Calculated properties

Sc3Sb2Te, (010) film, about 12 Å thick ({110} on the underlying cubic axes), with As for the outermost Sb
functional: r²SCAN
work function: 3.69 eV